Calculated properties

DFT-r2SCAN predicts that a (101)-oriented Y$_{2}$CoGa$_{8}$ surface (P4/mmm, #123) (top layer Ga, then Ga and Y) has a vacuum work function of 4.02 eV.
DFT-HSE06 gives a sulfur vacancy defect in CaLaGa$_{3}$S$_{7}$ (P2$_{1}$, #4) (site 2a at 0.19 0.0 0.11) (remark: further charges may be stable) a (0/2+) transition level above the valence band of 1.48 eV and a (0/2+) transition level below the conduction band of 1.85 eV.